First-principles data

HSE06 on r2SCAN geometries predicts that a Zn atom (bonded to 4 O at 1.93 to 2.01 Å) in reduced-density amorphous InGaZnO$_{4}$ (ρ = 4.75 g cm⁻³) (quenched structure 4, no defects) (remark: such values missed their lab check; a learned potential made the glass) has a quadrupole coupling C_Q of ⁶⁷Zn of 12.2 MHz.
LAK on r2SCAN geometries gives a Zn atom (bonded to 4 O; to 5 O without the defect; 3.61 Å from the defect) at an O vacancy holding one H (charge -1; as H on metal; the missing O was bonded to 2 In, 1 Ga and 1 Zn; nearest metals Zn at 1.9 Å, Ga at 2.0 Å, In at 2.1 Å, In at 2.4 Å and Ga at 3.4 Å) in amorphous In-Ga-Zn oxide (In:Ga:Zn = 3:1:2) (remark: such values missed their lab check; a learned potential made the glass; it may ionize in a larger cell; metals trap two of the electrons, and in HSE06 such forms are almost never as stable as charge +1) a quadrupole coupling C_Q of ⁶⁷Zn of 19.2 MHz.
HSE06 on r2SCAN geometries predicts that a Zn atom (bonded to 4 O at 1.92 to 2.10 Å) in amorphous Ga-Zn-O with Ga:Zn = 1:2 (quenched structure 2, no defects) (remark: such values missed their lab check; a learned potential made the glass) has a quadrupole coupling C_Q of ⁶⁷Zn of 18.0 MHz.
LAK on r2SCAN geometries predicts that a Zn atom (neighbours O at 1.94, 1.96 and 2.09 Å; H at 1.75 Å; nearest metal In at 3.02 Å; 1.75 Å from the defect) at an O vacancy holding one H (charge +1; as H on metal; the missing O was bonded to 1 In and 2 Zn; nearest metals Zn at 1.8 Å, In at 2.0 Å, Zn at 3.0 Å, Zn at 3.1 Å and Ga at 3.1 Å) in amorphous In-Ga-Zn oxide (In:Ga:Zn = 1:1:4) (remark: such values missed their lab check; a learned potential made the glass) has a quadrupole coupling C_Q of ⁶⁷Zn of -17.9 MHz and a field-gradient asymmetry η of 0.63.
HSE06 on r2SCAN geometries gives a Zn atom (bonded to 4 O; 3.80 Å from the defect) at an O vacancy (charge 0; the missing O was bonded to 3 In and 1 Ga; nearest metals Ga at 1.8 Å, In at 2.0 Å, In at 2.4 Å, In at 2.5 Å and Ga at 3.5 Å) in amorphous In-Ga-Zn oxide (In:Ga:Zn = 2:1:2) (remark: such values missed their lab check; a learned potential made the glass) a quadrupole coupling C_Q of ⁶⁷Zn of 24.7 MHz.
DFT (r2SCAN) predicts that a Zn atom (bonded to 4 O; 2.41 Å from the defect) at an O vacancy (charge +2; the missing O was bonded to 1 In and 3 Zn; nearest metals In at 2.3 Å, Zn at 2.4 Å, Zn at 2.5 Å, Zn at 2.7 Å and Zn at 3.3 Å) in amorphous In-Zn-O with In:Zn = 1:2 (remark: such values missed their lab check; a learned potential made the glass) has a quadrupole coupling C_Q of ⁶⁷Zn of 16.0 MHz and a field-gradient asymmetry η of 0.34.
HSE06 on r2SCAN geometries predicts that a Zn atom (bonded to 4 O; to 5 O without the defect; 2.32 Å from the defect) at an O vacancy (charge +2; the missing O was bonded to 1 In and 3 Zn; nearest metals Zn at 2.0 Å, Zn at 2.0 Å, Zn at 2.3 Å, In at 2.4 Å and In at 3.3 Å) in In-Ga-Zn oxide (amorphous, 1:1:2 metal atomic ratio) (remark: such values missed their lab check; a learned potential made the glass; includes a lasting rearrangement of the glass; the sign means little, as η is near 1) has a quadrupole coupling C_Q of ⁶⁷Zn of -16.8 MHz.
HSE06 on r2SCAN geometries predicts that a Zn atom (bonded to 4 O at 1.89 to 2.10 Å) (the higher in coupling of 2 such) in amorphous Ga-Zn oxide (Ga:Zn = 1:5) (defect-free, quenched sample 2) (remark: such values missed their lab check; a learned potential made the glass) has a quadrupole coupling C_Q of ⁶⁷Zn of 27.0 MHz.